{"formula": "alumina", "sg": "R-3", "case": "(11-20) facet, film 9.6 angstroms in thickness", "xc": "DFT-LDA", "remark": "doubtful: it includes the strain energy of another functional's geometry", "surface energy σ [J m-2]": 2.32, "experiment": "Al2O3 (phase not stated): mean surface energy 0.905 J/m² (polycrystal)"}
{"formula": "B27 titanium monosilicide", "case": "(001) facet, film 9.9 angstroms in thickness", "xc": "DFT-LDA", "surface energy σ [J m-2]": 2.85}
{"formula": "indium", "sg": "Im-3m", "case": "(110) facet, film 8.1 angstroms in thickness", "xc": "DFT (PBE)", "surface energy σ [J m-2]": 0.29, "experiment": "In (I4/mmm): mean surface energy 0.6 J/m²"}
{"formula": "C11b FeAl2", "case": "(101) facet, film 14.0 angstroms in thickness", "xc": "EAM (force field)", "surface energy σ [J m-2]": 1.40}